1. WNb10 [C2/m, #12]: HSE06 (remark: doubtful: the cells may differ in a second way, such as a distortion that only some of them made, so their differences needn't come from the stated change) electronic DOS in a window of about ±0.4 eV centered on the Fermi energy 1.096 states/eV per atom
2. AlGaPAs [Pmm2, #25]: QSGW calculated band gap 2.11 eV